Simulation summary

We ran PBE on the neutral v_{H} defect in α-PbO2-type magnesium dihydride (H-rich environment, 24 atoms per supercell) and found that its formation energy is 1.30 eV. We ran optB88-vdW on the neutral Hᵢ defect in zirconium(III) nitride (space group P6₃/mmc) (Zr-rich environment, 36 atoms per supercell) (remark: doubtful: it includes the strain energy of another functional's geometry) and found that its formation energy is 0.56 eV. We ran r2SCAN on the neutral Oᵢ defect in Ag₅CuSn₂ (space group Pmm2) (32-atom supercell, referenced to the pure elements) (remark: doubtful: it includes the strain energy of another functional's geometry) and found that its formation energy is -0.38 eV. We ran PBEsol on the neutral v_{Hf} defect in HfZrC₂ (space group R3̄m) (28-atom supercell, referenced to the pure elements) and found that its formation energy is 9.71 eV.